Simulation summary

According to r2SCAN+rVV10, gallium and niobium co-doped tetragonal-phase Hf₀.₅Zr₀.₅O₂ (P42/nmc), at 12.5% and 12.5% of cation sites, respectively (fully relaxed, single Hf₁₂Zr₁₂Ga₄Nb₄O₆₄ SQS) (remark: this method missed its lab check; the tetragonal cell is distorted, and is tetragonal only on average) has a ΔE vs. Pca2_1 of -14.8 meV per formula unit.
At the rev-vdW-DF2 level, the band of the O-H stretch of OH bonded to Hf and Si (one mode per cell) at the reacting site after the step O-H* + HfCl4 → O-HfCl3* + HCl on Si(100)-(2×1) with 0.5 ML OH and 0.5 ML H (one of each on every dimer, OH all on one side of the row) (in-plane cell area of 1.2 nm²) (remark: the product may have lower forms) shows an average length of the stretching bonds of 0.980 angstrom.
At the r2SCAN+rVV10 level, an inhibitor layer of 1,2,4-triazole (bound by triazole → C2H3N3*) on bare Ru(0001) (1.57 nm² cell, 0.6 molecules per nm²) shows a van der Waals footprint of the molecules as a fraction of the surface area of 0.17, a diameter of the largest gap in the layer of 9.6 angstrom and a mean thickness of the molecular layer, from the surface to each molecule's top atom of 3.6 angstrom.
At the r2SCAN+rVV10 level, a 3-atom Co cluster on α-cristobalite SiO₂(101) at 4.9 F nm⁻² (lowest in energy among the heaped or upright isomers) shows a minimum intra-cluster Co-Co bond length of 2.16 angstrom, a shortest adsorbate–F(surface) distance of 1.99 angstrom, a Q_Bader of the cluster of 0.84 e, a m_s of the cluster (Hirshfeld, net) of 6.8 Bohr magnetons and a cluster–support adhesion energy, E_adh (gas-phase cluster fixed in the adsorbed geometry as reference, positive for binding) of 1.12 eV.
According to optB88-vdW//rev-vdW-DF2, CH₂NH(ads) → CHNH(ads) + H(ads) on Al-terminated γ-TiAl(110) (remark: not checked against measurements) has an energy of reaction with all species adsorbed separately of -0.41 eV.
At the r2SCAN level, a Ga atom (bonded to 4 O; 2.61 Å from the defect) at interstitial H (charge +1; as a hydroxyl; nearest metals Ga at 2.4 Å, In at 2.4 Å, Zn at 2.5 Å, Ga at 2.6 Å and Ga at 2.9 Å) in amorphous multicomponent oxide with In, Ga and Zn cations in a mole ratio of 2:3:1 (remark: such values missed their lab check; a learned potential made the glass; the sign means little, as η is near 1) shows a ⁷¹Ga NMR quadrupolar coupling parameter C_Q of 14.2 MHz and a quadrupolar asymmetry parameter η_Q of 0.92.
At the r2SCAN+rVV10 level, Si dangling bond with two N and one O back bonds near the Si(001)/Si₄O₅N₂ interface (1.9 Å into the amorphous Si4O5N2 from interface 1, total charge 0, reaction: Si-H + HCl → Si-Cl + H2) (remark: one path at one site in one model; not checked against measurements) shows a relative energy of the initial configuration (zero: neutral passivated defect alone + gaseous HCl) of -0.42 eV, a relative energy of the transition structure (zero: neutral passivated defect alone + gaseous HCl) of 1.34 eV, a final-state energy minus the summed energies of the separate neutral passivated site and gas-phase HCl molecule of -0.72 eV and a reaction energy for infinitely separated reactants and products of -0.62 eV.
According to HSE06, F_O in amorphous In-Ga-Zn-O (In:Ga:Zn = 3:2:1) (O site, originally CN = 3 with r(O–Ga) = 1.86, 1.95 Å and r(O–In) = 2.15 Å, E_C − E_F = 0, w.r.t. ½F₂ and ½O₂) (remark: a learned potential made the glass; not checked against measurements; one site in one model; includes a lasting rearrangement of the glass) has a ΔE_f (charge +1) of -1.03 eV.
At the HSE06 level, Ca2SnGe2 in P4/mbm (r2SCAN structure) shows a specific Sharvin conductance, (001) plane of 0.253 ×10¹⁵ S/m², a specific Sharvin conductance, (100) plane of 0.410 ×10¹⁵ S/m², a specific Sharvin conductance, (110) plane of 0.395 ×10¹⁵ S/m², a specific Sharvin conductance, (101) plane of 0.359 ×10¹⁵ S/m² and a specific Sharvin conductance, (111) plane of 0.376 ×10¹⁵ S/m².
At the r2SCAN-D4//PBE0-D3(BJ) level, the gas-phase reaction [La(OiPr)3]2 → 2 La(OiPr)3 (remark: not checked against measurements) shows a dissociation enthalpy ΔH at 298 K of 212.4 kJ/mol.
At the PBEsol level, CrB-type HfAl in Cmcm, orthorhombic (remark: not checked against measurements) shows a specific Sharvin conductance, (111) plane of 0.734 ×10¹⁵ S/m² and an average Sharvin conductance per unit area over all plane orientations of 0.598 ×10¹⁵ S/m².
According to PBE0-D3(BJ)//ωB97X-D3(BJ), the gas-phase dissociative electron attachment e⁻ + IrCp(CO)(PF3) → IrCp(CO)⁻ + PF3 (remark: not checked against measurements) has a thermodynamic energy threshold E_thr at 0 K of 1.47 eV.